When the removal of one surface atom as GaCl(g) on initially bare GaAs(110), after adsorbing 5.9 Cl per nm² (1.35 nm² cell) is calculated with r2SCAN+rVV10 (remark: not checked against measurements; a rebuilt layer, which a real surface needn't reach; an upper bound), the ΔE_rem (minimum over sites found, any ligands supplied by the surface) is 2.66 eV.
When an H atom (neighbours In at 1.85 Å (which has 4 O); nearest O at 2.55 and 2.62 Å) with the most spin in its sphere at interstitial H (charge 0; as H on metal; nearest metals In at 1.8 Å, Ga at 3.0 Å, Ga at 3.6 Å, Zn at 3.6 Å and Zn at 4.3 Å) in amorphous InGaZnO4 with a low mass density of 4.75 g cm⁻³ is calculated with HSE06 on r2SCAN geometries (remark: a learned potential made the glass; the structure isn't a minimum in HSE06; this form is never the stable one in HSE06), the s-projected atomic spin population (PAW sphere) is 0.256 electrons.
We ran ωB97M-V//ωB97X-D3(BJ) on the gas-phase dissociative ionization e⁻ + Ta(NEtMe)3 → Ta(NEtMe)2⁺ (rearranged) + NEtMe + 2 e⁻ (remark: not checked against measurements; a ground state's spin is unsure) and found that its thermochemical reaction threshold ΔE(0 K) is 9.18 eV.
When one H2 molecule in Al3O3N in non-crystalline form is calculated with rev-vdW-DF2 on r2SCAN+rVV10 geometries (remark: not checked against measurements; a learned potential made the glass; for the intact gas, which may also react with the glass), the solution energy at the most stable site (relative to the free gas, negative if bound, median of 5 cells) is 0.44 eV.
We ran DFT (r2SCAN) on an O atom (bonded to 2 In and 2 Zn; 3.64 Å from the defect) at an O vacancy holding one H (charge +1; as H on metal; the missing O was bonded to 4 In; nearest metals In at 2.0 Å, In at 2.3 Å, In at 2.5 Å, In at 2.7 Å and In at 3.6 Å) in a-In–Ga–Zn–O with cation ratio In:Ga:Zn = 2:1:1 (remark: such values missed their lab check; a learned potential made the glass) and found that its ¹⁷O QCC (C_Q) is -3.06 MHz and its asymmetry η_Q of the quadrupole coupling tensor is 0.39.
When gaseous TiF2Cl2 (name: dichlorodifluorotitanium) is calculated with ωB97X-D3(BJ), the Hirshfeld charge on Ti is 0.63 e, the Hirshfeld charge on each F atom is -0.20 e and the Hirshfeld charge on each Cl atom is -0.12 e.
When Be(Hf) in m-HfO2 (μ_tot(q = 0) = 0 μB, μ_tot(q = -1) = 1 μB, q = -1 in a metastable atomic configuration) is calculated with DD-r2SCAN (remark: it has rearranged away from the named sites; the same atoms are lower as another defect; one charge is never the lowest (negative U); such values missed their lab check), the vertical photoluminescence energy for electron capture at charge 0 is 0.17 eV.
When charge-compensated Ni-doped tetragonal HfO2 (P42/nmc) with Ni on 3.12% of cation sites and vacancies on 1.56% of O sites (fully relaxed, single Hf31NiO63 SQS) is calculated with DFT (LDA) (remark: not checked against measurements; the tetragonal cell is distorted, and is tetragonal only on average), the pseudocubic short-axis length is 5.009 Å, the intermediate-length cell edge in the pseudocubic setting is 5.011 Å and the largest pseudocubic lattice parameter is 5.094 Å.
We ran r2SCAN-D4//ωB97X-D3(BJ) on the gas-phase electron-impact dissociative ionization e + LaOF → LaF⁺ + O + 2e (remark: not checked against measurements) and found that its thermochemical reaction threshold ΔE(0 K) is 12.93 eV.
When the reaction Si-N + H2O → Si-OH + H-N of one molecule with one Si-N bond in Hf2Si2O5N2 in non-crystalline form (at one 1.69 Å bond picked as typical, with the attacked Si bonded to 3 O and 1 N, and the leaving N to 2 Si and 1 Hf at angles of 121° and 139° to the bond, with the molecule beside it, before it reacts) is calculated with r2SCAN+rVV10 (remark: a learned potential made the glass; other bonds change too), the distance between the attacked Si and the leaving N is 1.68 Å, the Si–O distance (attacked atom to the molecule's O) is 3.14 Å, the distance between the attacking molecule's oxygen and the transferring hydrogen is 0.97 Å and the separation between the departing nitrogen and the hydrogen being transferred is 4.13 Å.
When loss of one F atom from adsorbed Al(C2H5)3F to the surface, forming Al(C2H5)3* and F*, on Al-terminated RuAl(100) is calculated with RPBE//rev-vdW-DF2 (remark: only an estimate, as no saddle converged), the activation energy from the adsorbed reactant is 0.94 eV.
When the reaction Hf(NEtMe)4 → C12H31HfN4* + H* (by C-H scission; Hf(NEtMe)4 = tetrakis(ethylmethylamido)hafnium) at a full inhibitor layer of 3-hexyne (bound by hexyne → C6H9* + ½ H2; 3.2 per nm²), less one molecule per cell, on clean Ru(0001) (1.57 nm² surface unit cell, gas-phase pressure of 10 Pa) is calculated with transition-state theory on rev-vdW-DF2//r2SCAN+rVV10 (remark: not checked against measurements; a product has no bond to the surface, and might desorb; an unconfirmed saddle; assumes that the H is carried off; with estimated vibrations), the log10 of the net turnover frequency in s⁻¹ at 150 °C, neglecting competing reactions is -10.0, the log10 of the net turnover frequency in s⁻¹ at 250 °C, neglecting competing reactions is -9.4 and the log10 of the net turnover frequency in s⁻¹ at 350 °C, neglecting competing reactions is -9.0.
When N(O) in bixbyite Sc2O3 (ground-state configuration in each charge state) is calculated with hybrid DFT (HSE06) (remark: the supercell may bias an open shell's anisotropy; not checked against measurements), the lowest (most negative or least positive) strain derivative of the formation energy among defect orientations, (001) biaxial tension, q = 0 is -45 meV/%, the maximum dE_f/dε over defect orientations for biaxial tensile strain in the (001) plane, charge state 0 is -6 meV/%, the strain derivative of the defect formation energy for uniaxial stress along [110] (tensile strain positive), charge state 0, minimum over defect orientations is -27 meV/% and the strain derivative of the defect formation energy for uniaxial stress along [110] (tensile strain positive), charge state 0, maximum over defect orientations is 0 meV/%.
When antipolar o-HfO2 (Pbca) containing 6.25% La and 6.25% Gd on a cation basis plus compensating V_O on 3.12% of the O sublattice (fully relaxed, single Hf28La2Gd2O62 SQS) is calculated with r2SCAN+rVV10 (remark: not checked against measurements), the energy above the polar orthorhombic phase (Pca2_1) is -5.0 meV per formula unit.
When P(i) in InP (charge -1, atom: P with 1 P at 2.18 Å and 2 In at 2.46 to 2.50 Å, part of the defect) is calculated with HSE06 ΔSCF on r2SCAN geometries (remark: such values missed their lab check, which had only other elements; one k-point can split like atoms by about 0.3 eV), the ΔBE(P 2p) vs. defect-free bulk is -1.13 eV.
When an O atom (bonded to 1 In and 3 Zn; 2.83 Å from the defect) at an O vacancy (charge +2; the missing O was bonded to 4 Zn; nearest metals Zn at 1.7 Å, Zn at 2.1 Å, Zn at 2.9 Å, Zn at 2.9 Å and Zn at 3.0 Å) in amorphous In-Zn mixed oxide with a molar In-to-Zn ratio of 1:5 is calculated with DFT (r2SCAN) (remark: not checked against measurements; a learned potential made the glass; without the cell's charged background, about 0.2 eV higher per unit of positive charge; with the core hole its sign may differ), the O 1s binding energy shift in the initial-state approximation, relative to the O mean in the pristine film is 0.46 eV and the initial-state oxygen 1s core-electron binding energy minus that of the same atom without the defect is 0.48 eV.
We ran hybrid DFT (HSE06) on an N vacancy near the interface of a Si3N4 layer on the polar faces of GaN (6.0 Å into GaN from interface 2, N-face GaN (000-1) / Si3N4, 4-fold Ga coordination) (remark: one site in one model; this method missed its lab check) and found that its Fermi contact coupling of 69Ga at the atom carrying the most spin, charge state +2 is 21.9 MHz.
We ran transition-state theory on ωB97M-V//PBE0-D3(BJ) on the gas-phase reaction B(OiPr)3 + H2S → B(OiPr)2(SH) + iPrOH (remark: not checked against measurements; the barrier from the reactants' complex may be much higher) and found that its log10 of the pseudo-first-order rate coefficient (s⁻¹) at 200 °C under 100 Pa of the co-reactant is -10.7, its log10 of the pseudo-first-order rate coefficient (s⁻¹) at 300 °C under 100 Pa of the co-reactant is -8.4 and its log10 of the pseudo-first-order rate coefficient (s⁻¹) at 400 °C under 100 Pa of the co-reactant is -6.8.
When a single Cu adatom at an A step (with a square microfacet) of Al(111) is calculated with RPBE (remark: the same calculation in r2SCAN+rVV10 missed its lab check on barriers), the terrace hopping barrier, upper terrace is 0.052 eV, the E_d for hopping along the lower side of the step edge is 0.490 eV, the E_hop for descent over the step (from the upper edge) is 0.258 eV, the ES barrier for descent by hopping, E_saddle(step) − E_saddle(terrace) is 0.113 eV, the exchange barrier for interlayer transport down the step, measured from the upper-edge site is 0.011 eV and the ΔE_ES for the exchange mechanism, E_TS(descent) − E_TS(terrace) is -0.134 eV.
When the band of the antisymmetric C-H stretch of CH3 bonded to O (2 modes per cell) at the reacting site after the step O-H* + Hf(MeCp)2Me(OMe) → O-Hf(MeCp)2(OMe)* + CH4 on α-cristobalite SiO2(101) with 4.9 single silanols per nm² (1.6 nm² cell) is calculated with DFT-PBEsol (remark: such values missed their lab check in r2SCAN+rVV10; the product may have lower forms), the mean harmonic wavenumber weighted by IR intensity is 2999 cm^-1.
We ran DFT (r2SCAN) on an In atom (bonded to 6 O; 3.89 Å from the defect) at an O vacancy holding two H (charge 0; as two H on metals; the missing O was bonded to 4 In and 1 Zn; nearest metals Zn at 1.7 Å, In at 2.4 Å, In at 2.6 Å, In at 2.7 Å and In at 2.7 Å) in amorphous In-Zn mixed oxide with a molar In-to-Zn ratio of 5:1 (remark: such values missed their lab check, which had only other elements; a learned potential made the glass) and found that its nuclear quadrupole interaction constant C_Q(¹¹⁵In) is 205 MHz and its asymmetry η_Q of the quadrupole coupling tensor is 0.52.
When a free-standing 1.18 nm thick (111) film of Al3Sc in Pm-3m (5 atomic layers, with 3.5 H atoms/nm² adsorbed in an ordered layer on the top face, 300 K, current along [1-21]) is calculated with DFT (r2SCAN) (remark: not checked against measurements), the ballistic conductance per width G/W at -0.2 eV relative to the Fermi level is 5.52 G₀/nm, the ballistic conductance per width G/W at -0.1 eV relative to the Fermi level is 4.72 G₀/nm, the ballistic conductance per width G/W at +0.1 eV relative to the Fermi level is 5.42 G₀/nm and the ballistic conductance per width G/W at +0.2 eV relative to the Fermi level is 5.40 G₀/nm.
We ran rev-vdW-DF2 on the reaction Ti(N(CH3)2)2* → Ti(N(CH3)2)* + N(CH3)2* on Si-terminated TiSi(210) (axes b < c < a) (remark: this method missed its lab check; the saddle has no imaginary mode on a rigid slab) and found that its activation energy from the adsorbed reactant is 1.10 eV.
We ran RPBE + transition-state theory with r2SCAN vibrations on molybdenum–silicon divacancy in Mo5Si3 in I4/mcm (remark: the same calculation in r2SCAN missed its lab check on diffusion in compounds; a lower path may exist) and found that its log10 of the basal-plane defect diffusion coefficient in cm²/s at 300 °C is -26.2.